Ta<sub>3</sub>As<sub>2</sub> (P4/m, #83) | DFT (r2SCAN) | ρ: 13.52 g/cc | mean NN distance: 2.609 Å | a-axis lattice constant: 9.931 Å | c-axis length: 3.452 Å | mean distance between the Ta site and its first-shell neighbors: 2.758 Å
TaAl<sub>2</sub> (Pnma, #62) | DFT (r2SCAN) | ρ: 8.125 g/cc | mean NN distance: 2.687 Å | a-axis lattice constant: 5.668 Å | b-axis length: 3.828 Å | c-axis length: 8.851 Å | closest interatomic contact involving aluminum: 2.655 Å
BaSbO<sub>3</sub> (C2/m, #12) | hybrid DFT (HSE06) | ρ: 6.735 g/cc | mean NN distance: 2.187 Å | a-axis lattice constant: 10.36 Å | b-axis length: 5.976 Å | c-axis length: 5.999 Å | β (conventional cell): 125.3 °
BaPt<sub>2</sub>Si (Pmmn, #59) | DFT (r2SCAN) | ρ: 10.03 g/cc | mean NN distance: 2.721 Å | a-axis lattice constant: 4.257 Å | b-axis length: 6.881 Å | c-axis length: 6.279 Å | average of the 6 shortest interatomic distances from the Pt site: 2.608 Å
Pb2MgSbP (Cmc21) | hybrid DFT (HSE06) | ρ: 6.915 g/cc | mean NN distance: 2.768 Å | a-axis lattice constant: 4.477 Å | b-axis length: 16.35 Å | c-axis length: 7.760 Å | average of the 6 shortest interatomic distances from the P site: 2.881 Å
Mg2LaBiO6 (R3), R3 order with 50% unlike pairs | hybrid DFT (HSE06) | ρ: 6.420 g/cc | mean NN distance: 2.099 Å | a-axis lattice constant: 5.515 Å | c-axis length: 29.02 Å
USn (P6<sub>3</sub>/mmc, #194) | DFT-PBEsol | ρ: 10.70 g/cc | mean NN distance: 2.949 Å | a-axis lattice constant: 4.772 Å | c-axis length: 5.613 Å | closest interatomic contact involving tin: 3.092 Å
ordered GaSe<sub>0.75</sub>S<sub>0.25</sub> (P3m1, #156) | r2SCAN+D3(BJ) (remark: doubtful) | ρ: 4.794 g/cc
CoRuZrSi<sub>2</sub> (F222, #22) | DFT (r2SCAN) | ρ: 7.073 g/cc | mean NN distance: 2.395 Å | a-axis lattice constant: 5.486 Å | b-axis length: 9.532 Å | c-axis length: 16.56 Å | average of the 8 shortest interatomic distances from the Ru site: 2.536 Å
Hf<sub>3</sub>Sn<sub>5</sub>C<sub>4</sub>S<sub>2</sub>O<sub>2</sub> (Pm, #6) | DFT-PBEsol | ρ: 8.279 g/cc | mean NN distance: 2.262 Å | a-axis lattice constant: 6.192 Å | b-axis length: 3.421 Å | c-axis length: 12.43 Å | β (conventional cell): 104.2 °
HfPd6Ag (Amm2) | DFT (r2SCAN) | ρ: 12.24 g/cc | mean NN distance: 2.770 Å | a-axis lattice constant: 7.917 Å | b-axis length: 5.629 Å | c-axis length: 16.90 Å
PtCu<sub>6</sub>Al (P-6m2, #187) | DFT (r2SCAN) | ρ: 10.14 g/cc | mean NN distance: 2.568 Å | a-axis lattice constant: 5.192 Å | c-axis length: 4.233 Å | average of the 12 shortest interatomic distances from the Al site: 2.597 Å
TaCu<sub>3</sub> (P6<sub>3</sub>/mmc, #194) | DFT (r2SCAN) | ρ: 11.72 g/cc | mean NN distance: 2.581 Å | a-axis lattice constant: 5.408 Å | c-axis length: 4.158 Å | average of the 12 shortest interatomic distances from the Cu site: 2.646 Å
VCo<sub>4</sub>Ge<sub>6</sub> (I-42m, #121) | DFT (r2SCAN) | ρ: 7.610 g/cc | mean NN distance: 2.317 Å | a-axis lattice constant: 6.090 Å | c-axis length: 8.500 Å | average of the 16 shortest interatomic distances from the V site: 3.033 Å
Zr<sub>2</sub>TiWS<sub>8</sub> (P-3m1, #164) | r2SCAN+D3(BJ) | ρ: 4.535 g/cc | mean NN distance: 2.489 Å | a-axis lattice constant: 3.503 Å | c-axis length: 23.11 Å | average of the 6 shortest interatomic distances from the W site: 2.461 Å
Mo<sub>2</sub>Sn<sub>3</sub>S<sub>6</sub>Se<sub>4</sub> (P3m1, #156) | r2SCAN+rVV10 | ρ: 5.278 g/cc | mean NN distance: 2.546 Å | a-axis lattice constant: 3.573 Å | c-axis length: 30.06 Å | average of the 6 shortest interatomic distances from the Mo site: 2.530 Å
MoSe<sub>2</sub> (Pa-3, #205) | DFT-PBEsol | ρ: 7.115 g/cc | mean NN distance: 2.556 Å | a-axis lattice constant: 6.189 Å | average of the 6 shortest interatomic distances from the Mo site: 2.556 Å [observed: MoSe2 (hexagonal, P63/mmc): density 6.9 g/cm³ (298 K)]
Fe<sub>4</sub>RhPd<sub>2</sub>Ni (P4/mmm, #123) | DFT-PBEsol | ρ: 9.926 g/cc | mean NN distance: 2.584 Å | a-axis lattice constant: 5.245 Å | c-axis length: 3.635 Å | average of the 12 shortest interatomic distances from the Rh site: 2.623 Å
HfZr<sub>4</sub>In (P4/mmm, #123) | DFT-PBEsol | ρ: 8.296 g/cc | mean NN distance: 3.118 Å | a-axis lattice constant: 3.119 Å | c-axis length: 13.54 Å | average of the 12 shortest interatomic distances from the In site: 3.147 Å
AgInTe<sub>2</sub> (Pca2<sub>1</sub>, #29) | DFT (r2SCAN) | ρ: 5.771 g/cc | mean NN distance: 2.763 Å | a-axis lattice constant: 7.909 Å | b-axis length: 9.186 Å | c-axis length: 7.571 Å [observed: AgInTe2 (chalcopyrite, I-42d): density 6.12 g/cm³ (X-ray)]
PbCd2SSe2 (Cm) | hybrid DFT (HSE06) | ρ: 5.572 g/cc | mean NN distance: 2.639 Å | a-axis lattice constant: 14.74 Å | b-axis length: 4.318 Å | c-axis length: 6.261 Å | β (conventional cell): 111.6 °
GeSeS (P2/m, #10) | DFT (r2SCAN) | ρ: 4.301 g/cc | mean NN distance: 2.405 Å | a-axis lattice constant: 5.247 Å | b-axis length: 4.016 Å | c-axis length: 6.747 Å | β (conventional cell): 94.15 ° [observed: GeSeS (α): density 4 g/cm³]
NaTl<sub>2</sub>TaSe<sub>4</sub> (I-42m, #121) | DFT-PBEsol | ρ: 6.869 g/cc | mean NN distance: 2.677 Å | a-axis lattice constant: 7.893 Å | c-axis length: 7.207 Å | average of the 14 shortest interatomic distances from the Na site: 3.597 Å
Pt3Mg (I4/mmm) | DFT (r2SCAN) | ρ: 16.46 g/cc | mean NN distance: 2.790 Å | a-axis lattice constant: 3.945 Å | c-axis length: 7.903 Å | average of the 12 shortest interatomic distances from the Pt site: 2.791 Å